Computed values

RPBE//rev-vdW-DF2 gives the reaction Si3H8* → SiH3SiH2* + SiH3* on Si-terminated MnP-type RhSi(011) (axes b < a < c) precovered with 4.4 PF3 per nm² (periodic surface cell of 1.58 square nanometres) (remark: not checked against measurements; it may split as it lands; an adsorbed state may be short-lived) an energy of reaction with all species adsorbed separately of 0.93 eV.

rev-vdW-DF2 gives the reaction H2O* → OH* + H* on Mo(321) precovered with 7.2 Cl per nm² (1.11 nm² cell) (remark: not checked against measurements) an energy of reaction with all species adsorbed separately of -1.32 eV.

RPBE//rev-vdW-DF2 gives CH$_{3}$CCHCCH$_{3}$* → CH$_{3}$CCHCCH$_{2}$* + H* on the Al-terminated NiAl(100) surface (remark: not checked against measurements) an energy of reaction with all species adsorbed separately of 0.21 eV.

rev-vdW-DF2 predicts that the loss of adsorbed cyclo[CH$_{2}$CHCHCHCHCH] from adsorbed Ir(cyclo[CH$_{2}$CHCHCHCHCH])(EtCp), leaving adsorbed Ir(EtCp), on Ir(100) (remark: this method puts whole depositions too far uphill; an adsorbate's ring lies on the surface, and has nearly left its metal) has an energy of reaction with all species adsorbed separately of -1.20 eV.

r²SCAN+rVV10 predicts that the etch step *TaF2 + *F → TaF3(g) (the Ta is an adatom, and takes F from the terrace) on Ta(110) with a terrace F coverage of 0.8 nm⁻² (in-plane supercell area: 1.23 nm2) (remark: not checked against measurements) has a ΔE$_{r}$ for forming the adsorbed products, before they desorb of 0.87 eV and an energy of reaction forming the adsorbed product, lowest-energy structure found of 0.77 eV.

RPBE//rev-vdW-DF2 gives the reaction MoH2Cp2* → MoH2(Cp)* + (Cp)* on Mo/Si-terminated tetragonal MoSi2(110) (remark: this method puts whole depositions too far uphill) an energy of reaction with all species adsorbed separately of -0.17 eV.

RPBE//rev-vdW-DF2 predicts that bond cleavage in HCHO* to yield CH$_{2}$* and O* on Rh(111) with an acetylacetonate adlayer of 1.9 ligands nm⁻² (1.57 nm² cell, acac: acetylacetonate) (remark: not checked against measurements) has an energy of reaction with all species adsorbed separately of 0.13 eV.

RPBE//rev-vdW-DF2 gives the cyclo[CCHCHCHCH]* → cyclo[CCCHCHCH]* + H* step on C54-TiSi$_{2}$(131) (Si/Ti termination, axes a < b < c) (remark: not checked against measurements) an energy of reaction with all species adsorbed separately of 0.23 eV.

RPBE//rev-vdW-DF2 gives AlHCl₂* → AlCl₂* + H* on the Al-terminated D0₂₃ ZrAl₃(110) surface (remark: this method puts whole depositions too far uphill) an energy of reaction with all species adsorbed separately of 0.11 eV.

optB88-vdW//rev-vdW-DF2 predicts that H$_{2}$* + F* → HF* + H* on an Si-terminated Mo$_{5}$Si$_{3}$(110) slab (remark: not checked against measurements) has an energy of reaction with all species adsorbed separately of 0.55 eV.

optB88-vdW//rev-vdW-DF2 predicts that the reaction TiCl* → Ti* + Cl* on Si/Ti-terminated Ti5Si3(0001) (remark: this method puts whole depositions too far uphill; the program warned about an electronic state) has an energy of reaction with all species adsorbed separately of -0.36 eV.

HSE06-D3(BJ)//r²SCAN+rVV10 predicts that the ligand transfer F* + B(NMe2)3 → NMe2* + BF(NMe2)2, which hands NMe2 to a top Li atom (originally bonded to 5 F) on LiF (100) (in-plane supercell area: 1.18 nm2) (remark: not checked against measurements; a surface atom is also pulled from its site; the product has a lower form) has a reaction energy from the separated reactants to the separated products of 2.99 eV and a desorption energy of the volatile product of 0.99 eV.